{"formula": "exchange reaction MoH2(O)Cl2(g) + AlH3(g) → MoH3(O)Cl(g) + AlH2Cl(g)", "xc": "collision theory for hard spheres 5 Å across", "remark": "not checked against measurements; no saddle was found, and the real rate may be far lower; the pair may lose H2 instead; one step's saddle wasn't found in DFT; the pair may be trapped as a complex", "log10 of an upper bound on the rate constant in cm³ molecule⁻¹ s⁻¹ (100 °C, high-pressure limit)": -9.4, "log10 of an upper bound on the rate constant in cm³ molecule⁻¹ s⁻¹ (200 °C, high-pressure limit)": -9.3, "log10 of an upper bound on the rate constant in cm³ molecule⁻¹ s⁻¹ (300 °C, high-pressure limit)": -9.3, "log10 of an upper bound on the rate constant in cm³ molecule⁻¹ s⁻¹ (400 °C, high-pressure limit)": -9.2}
{"formula": "amorphous In-Ga oxide (In:Ga = 1:1)", "case": "O atom (bonded to 1 In and 2 Ga; 2.80 Å from the defect) at an O vacancy with one H 4.3 Å away (charge -1; as H on metal; the missing O was bonded to 1 In and 2 Ga; the metals nearest to the vacant site are Ga at 1.6 Å, Ga at 1.7 Å, In at 1.8 Å, Ga at 2.7 Å and Ga at 4.2 Å)", "xc": "DFT-r2SCAN", "remark": "not checked against measurements; a learned potential made the glass; metals trap two of the electrons, and in HSE06 such forms are almost never as stable as charge +1; without the cell's charged background, about 0.2 eV higher per unit of positive charge; with the core hole its sign may differ", "initial-state O 1s binding-energy shift (relative to its element's mean in the defect-free film) [eV]": -0.41, "initial-state O 1s binding-energy shift (relative to the same atom without the defect) [eV]": -0.02}
{"formula": "α-cristobalite SiO2(101) terminated by 4.9 non-geminal single silanol groups per nm²", "case": "reaction O-H* + SiMe3(NMe2) + NH3 → O-SiMe3* + HNMe2 + NH3 (first ligand exchange), 1.63 nm² supercell", "xc": "ωB97M-V//r²SCAN+rVV10", "remark": "r2SCAN+rVV10 missed its lab check on barriers; the saddle covers only part of the step", "activation barrier (largest rise from a minimum to a saddle) [eV]": 0.77, "reverse barrier (largest rise from a minimum to a saddle) [eV]": 1.34}
{"formula": "adsorbed Sn_3 cluster on the clean (001) surface of C54-type TiSi2", "case": "no reaction with the surface", "xc": "RPBE", "remark": "the same calculation in r2SCAN+rVV10 missed its lab check; rests on an intact structure that is metastable against reacting with the surface; the thin slab distorts; the surface is metastable, as it has a lower form", "energy of the heaped or upright form less the flat-lying form [eV]": 1.88}
{"formula": "elementary step SiH2I2* → SiHI2* + H* on tetragonal WSi2(112) (Si termination) with N(CH3)2 pre-adsorbed at 4.0 per nm²", "case": "supercell area of 1.24 nm²", "xc": "optB88-vdW//rev-vdW-DF2", "remark": "the same calculation in rev-vdW-DF2 missed its lab check on clean surfaces' barriers; the barrier may be too low, as DFT didn't follow the whole path", "activation barrier from the adsorbed reactant [eV]": 0.72, "reverse activation barrier from the separately adsorbed products [eV]": 1.12, "energy of the transition state relative to the gas-phase reactant [eV]": 0.20}
{"formula": "a shorted capacitor of wurtzite Zn0.67Mg0.33O (0001) between N-ended VN(111) electrodes", "case": "8 cation planes thick, ordered alloy with zigzag chains of the rarer cation, rock-salt VN strained to fit the film, abrupt single-domain model", "xc": "LDA on r²SCAN+rVV10 geometries", "remark": "the same calculation in HSE06 missed its lab check; an electrode reconstructed; a band edge may be pinned at the Fermi level", "electron barrier (interface that the polarization points away from) [eV]": 0.10, "electron barrier (interface that the polarization points toward) [eV]": 0.47, "hole barrier (interface that the polarization points away from) [eV]": 1.56, "hole barrier (interface that the polarization points toward) [eV]": 1.19}
{"formula": "TaN", "sg": "P-6m2, no. 187", "case": "vacancy-mediated migration of Pt, N-site substitutional–vacancy pair, vacancy also on the N site", "xc": "PBEsol on r²SCAN geometries", "remark": "not checked against measurements; an upper bound; activation energies built on it missed their lab check", "migration barrier (within the (001) plane) [eV]": 4.09, "upper bound on the migration barrier (in all three dimensions) [eV]": 4.45, "top of the highest hop in which the guest moves (above the lowest guest-vacancy pair) [eV]": 1.29}
{"formula": "Ni(CH2CHCH2)2 adsorbed on the Cl-precovered (5.2 nm⁻²), Ni/Si-terminated NiSi(111) surface", "case": "supercell area of 1.16 nm²", "xc": "rev-vdW-DF2", "remark": "the layer rearranges into a higher form than its reference, and a lower one may exist; the search may have missed a lower arrangement of the layer", "net Bader charge on the adsorbate [e]": -1.16, "work function change on adsorption [eV]": -0.82, "highest harmonic wavenumber of the adsorbate [cm-1]": 3172}
{"formula": "diamond cubic Si", "case": "substitutional In atom paired with a substitutional Te atom, charge 0, spin 1/2, about C3v symmetry, nucleus: Si with 4 Si at 2.35 to 2.36 Å, 5.77 Å from the atom with the most spin, mean of 6 alike", "xc": "r²SCAN on HSE06 geometries", "remark": "the cell is far too small for this state; the isotropic part lacks core polarization", "isotropic ²⁹Si hyperfine coupling a [MHz]": -21.2, "axial ²⁹Si hyperfine coupling b (A∥ = a + 2b) [MHz]": -0.39}
{"formula": "an extra Co atom in amorphous MgAl2O4", "case": "charge +1, mean over cells", "xc": "HSE06 on r²SCAN geometries", "remark": "not checked against measurements; a learned potential made the glass", "barrier to migrate 10 Å from its lowest site [eV]": 1.72}
{"formula": "HfZrO4", "sg": "Pc, no. 7", "case": "Y incorporated on the Zr sublattice paired with the H interstitial, polar orthorhombic phase, Hf and Zr in alternate (001) planes, charge -1, spin 1/2, about C1 symmetry, nucleus: Zr with 7 O at 2.04 to 2.31 Å, 3.55 Å from the atom with the most spin", "xc": "PBEsol on HSE06 geometries", "remark": "hardly checked against measurements for such a metal; this charge is never the stable one; the orbital term is left out, and may be large; the isotropic part lacks core polarization", "axial ⁹¹Zr hyperfine coupling b (A∥ = a + 2b) [MHz]": -0.79}
{"formula": "a-InGaZnO (In:Ga:Zn = 2:1:1)", "case": "H atom (neighbours Ga at 1.63 Å (which has 4 O), Zn at 1.91 Å (4 O); nearest O at 2.35 and 2.44 Å) at an O vacancy with one H 3.2 Å away (charge 0; as H on metal; the missing O was bonded to 2 Ga and 1 Zn; the metals nearest to the vacant site are Ga at 1.8 Å, In at 1.9 Å, Zn at 1.9 Å, Ga at 3.2 Å and Ga at 3.3 Å)", "xc": "LAK on r²SCAN geometries", "remark": "not checked against measurements; a learned potential made the glass; this form is never the stable one in HSE06", "isotropic ¹H hyperfine coupling [MHz]": 5.4, "principal ¹H hyperfine value (smallest in size) [MHz]": 4.0, "principal ¹H hyperfine value (middle in size) [MHz]": 4.6, "principal ¹H hyperfine value (largest in size) [MHz]": 7.6}
{"formula": "GaAs", "sg": "F-43m, no. 216", "case": "substitutional O on the As site at the Ga-core undissociated 60° dislocation, Burgers vector 1/2⟨110⟩, line along ⟨110⟩, glide plane (111), core structure: glide set, with a 5/7 ring and a single period, one defect per 16.0 Å of line", "xc": "DFT-r2SCAN", "remark": "this method missed its lab check in Si; includes the potential of a charged line, which depends on the cell", "binding energy to the dislocation (positive if they attract, Fermi level at mid-gap, charge -1 at the core and +1 in the bulk) [eV]": 1.58, "binding energy to the dislocation (positive if they attract, charge +1) [eV]": 1.01, "binding energy to the dislocation (positive if they attract, charge -1) [eV]": 2.07}
{"formula": "c-BN", "case": "Be incorporated on the B sublattice paired with C incorporated on the N sublattice, ground-state structure at each charge state q", "xc": "DD-r²SCAN", "remark": "not checked against measurements", "relaxation volume (charge 0) [Å³]": 5.0, "slope of the formation energy with tensile biaxial strain in the (001) plane (charge 0) [meV/%]": -201, "slope of the formation energy with tensile strain under uniaxial stress along [110] (charge 0, minimum over orientations) [meV/%]": -130, "slope of the formation energy with tensile strain under uniaxial stress along [110] (charge 0, maximum over orientations) [meV/%]": -73}
{"formula": "reaction 2 Ni(iPr-amd)2(g) + 4 [Al(CH3)2Cl]2(g) → Ni2Al3(s) + 4 Al(iPr-amd)Cl2(g) + Al(CH3)3(g) + 13 CH3(g)", "case": "iPr-amd: N,N'-diisopropylacetamidinate", "xc": "optB88-vdW//rev-vdW-DF2", "remark": "this method missed its lab check, putting depositions too far uphill", "electronic reaction energy [eV]": 17.05, "reaction free energy with each gas at 1 bar (200 °C) [eV]": 7.37, "reaction free energy with each gas at 1 bar (300 °C) [eV]": 5.63, "reaction free energy with each gas at 1 bar (400 °C) [eV]": 3.92}
{"formula": "polar orthorhombic HfO2", "sg": "Pca21, no. 29", "case": "Zr incorporated on the Hf sublattice paired with the H interstitial, charge +1, C1 symmetry, local vibrational mode: the highest of 3, mainly a stretch of O-H", "xc": "DFT-r2SCAN", "share of the mode's kinetic energy (on the defect's H)": 0.94, "share of the mode's kinetic energy (on an O 0.97 Å from the defect's H)": 0.06}